Simulation summary

Ge1 S5 Sc2 (P6_3/mmc, hexagonal) by r²SCAN+rVV10 -> energy of formation -1.38 eV/atom
Al1 B1 Li4 N2 O2 (Pmmn, orthorhombic), (101)-oriented surface by DFT-r2SCAN -> surface energy 0.81 J/m2